DFT results

Experimentally, Y2O3 (Ia-3) at ambient pressure has an electronic permittivity of 3.7 (from n squared). We ran DFT (PBE) on hexagonal yttria [P-3m1] (under an applied pressure of 2.5 GPa) and found that its minimum optical phonon frequency ω_min at the Γ point (imaginary modes negative) is 137.0 cm⁻¹ and its mean high-frequency relative permittivity is 4.435. When TiSiO4 [Cmmm] (+3% biaxial strain in the (001) plane, other dimensions held) is calculated with DFT-LDA, the minimum optical phonon frequency ω_min at the Γ point (imaginary modes negative) is -81.05 cm⁻¹. We ran CHGNet 0.3.0 (machine-learned potential) on cubic CeOS [F-43m] and found that its minimum optical phonon frequency ω_min at the Γ point (imaginary modes negative) is 75.69 cm⁻¹. We ran DFT (PBEsol) on RbSr2AsI2 [P-6m2] and found that its minimum optical phonon frequency ω_min at the Γ point (imaginary modes negative) is 42.23 cm⁻¹. We ran bond-order (force field) on tetragonal ordered Zn0.5Cd0.5Te [P-4m2] (+2.4% equibiaxial strain in (001)) and found that its minimum optical phonon frequency ω_min at the Γ point (imaginary modes negative) is 91.06 cm⁻¹. When tetragonal Li2Be2CSe [P4mm] is calculated with PBE+D3(BJ), the minimum optical phonon frequency ω_min at the Γ point (imaginary modes negative) is 176.3 cm⁻¹. We ran MEAM (force field) on hexagonal CoCu [P6_3/mmc] and found that its minimum optical phonon frequency ω_min at the Γ point (imaginary modes negative) is 87.46 cm⁻¹. We ran SevenNet-0 (machine-learned potential) on Zn2Hg2SeSTe2 [Pmm2] and found that its minimum optical phonon frequency ω_min at the Γ point (imaginary modes negative) is 27.77 cm⁻¹. We ran DFT-LDA on cubic BaSrNb2O6 [Fm-3m] and found that its minimum optical phonon frequency ω_min at the Γ point (imaginary modes negative) is 68.89 cm⁻¹. When cubic TiAl2 [Fm-3m] is calculated with r2SCAN meta-GGA, the minimum optical phonon frequency ω_min at the Γ point (imaginary modes negative) is 238.8 cm⁻¹. When GaInAsSb [Pmm2] (-1% uniaxial strain along [010]) is calculated with DFT (PBE), the minimum optical phonon frequency ω_min at the Γ point (imaginary modes negative) is 49.73 cm⁻¹. We ran DFT (PBEsol) on cubic copper(I) nitride (uniaxial [001] strain of -3.6%) and found that its minimum optical phonon frequency ω_min at the Γ point (imaginary modes negative) is 81.82 cm⁻¹. When W2MoS9 [Cmmm] is calculated with PET-MAD-S 1.6 (machine-learned potential), the minimum optical phonon frequency ω_min at the Γ point (imaginary modes negative) is -119.3 cm⁻¹. We ran DFT (PBEsol) on orthorhombic aluminium niobate [Pbcn] (-1.2% equibiaxial strain in (001)) and found that its minimum optical phonon frequency ω_min at the Γ point (imaginary modes negative) is 96.84 cm⁻¹, its mean high-frequency relative permittivity is 5.516 and its orientationally averaged refractive index in the long-wavelength limit is 2.349. When tetragonal NiCu2Al3 [P4/mmm] is calculated with PET-OMat-S (machine-learned potential), the minimum optical phonon frequency ω_min at the Γ point (imaginary modes negative) is 117.8 cm⁻¹. When tetragonal LaYAl2O6 [P4/mmm] is calculated with MACE-MPA-0+D3(BJ) (machine-learned potential), the minimum optical phonon frequency ω_min at the Γ point (imaginary modes negative) is -36.45 cm⁻¹.